Computed values

Mg3CdS4 (space group Cmmm); r²SCAN+rVV10; B_0: 83 GPa
Ba2LaTh2Sb3S2 (space group I4/mmm); r²SCAN+rVV10; B_0: 64 GPa
Sc2NbSi2 (space group P4/mbm); DFT (r2SCAN); B_0: 116 GPa
LaIr4Sn3Sb9 (space group R3); r²SCAN+rVV10; B_0: 111 GPa